r²SCAN run on Sr3Ag2Zn2Sb4 in P-3m1 finished: calculated E_g = 0.0 eV